DFT results

tetragonal YV$_2$Ru$_3$ (space group P4/mmm), under 9 GPa pressure; r2SCAN-L (remark: doubtful: the average over energy may be far from the value at the Fermi level itself, and can even change the other way); density of states within about 0.2 eV of the Fermi level: 0.860 states/eV per atom
orthorhombic tantalum monophosphide (space group Cmcm), +2% isotropic strain within the (001) plane; SevenNet-0 (machine-learned potential) (remark: doubtful: it relaxed to a cell whose proportions differ from the given one's by over 8%); energy relative to the unstrained cell: 6.275 meV/atom; mean in-plane stress, positive in tension: 2.868 GPa
tetragonal Y$_2$Sc$_2$O (space group P4/mmm), under 2 GPa pressure; r²SCAN; density of states within about 0.2 eV of the Fermi level: 1.009 states/eV per atom
rhombohedral lithium hexafluoroniobate (space group R$\bar{3}$); GGA-PBEsol; computed band gap: 5.4 eV
tetragonal TiCo$_2$Sn (space group P4/mmm), +0.5% isotropic strain within the (001) plane; PBEsol+DMFT; largest lasting moment of a d shell in the paramagnet: 0.465 μB; largest instantaneous moment of a d shell: 1.602 μB; mass enhancement of the quasiparticles: 1.764
hexagonal SrAgIn (space group P$\bar{6}$2m); PET-MAD-S 1.6 (machine-learned potential); shear modulus (Hill average): 19.80 GPa; Young's modulus (Hill average): 50.75 GPa; elastic constant C11: 59.37 GPa; elastic constant C12: 20.61 GPa; elastic constant C13: 32.93 GPa; elastic constant C33: 58.26 GPa
C10Br8N2 (space group P21/c), at 3 GPa; LDA; hole mass (harmonic mean over directions): 2.078 m_e
rhombohedral ScHf$_2$Fe$_9$ (space group R$\bar{3}$m), uniaxially strained by -3% along [0001]; PBEsol+DMFT; largest lasting moment of a d shell in the paramagnet: 1.132 μB; largest instantaneous moment of a d shell: 2.049 μB; mass enhancement of the quasiparticles: 2.223